DFT results

According to DFT-HSE06, substitutional Bi on the Ge site (Bi<sub>Ge</sub>) in Ge<sub>6</sub>Ru<sub>7</sub>Sc<sub>4</sub> (Im-3m, cubic) (1/12 substitution) has a DOS near E<sub>F</sub> (about ±0.4 eV) of 0.518 states/eV per atom.

According to r2SCAN+rVV10, a neutral Se antisite on the S site (Se<sub>S</sub>) (site 3 of 3) in Hf<sub>5</sub>S<sub>3</sub>Se<sub>5</sub>Te<sub>2</sub> (P3m1, trigonal) (45-atom simulation cell) has a DOS near E<sub>F</sub> (about ±0.4 eV) of 0.196 states/eV per atom.